Formula, Space group, Functional, Transverse speed of sound in a polycrystal [km/s], Elastic Debye temperature [K]
trigonal Al4GaInN6, "P3m1, trigonal", PBEsol, 4.632, 682.2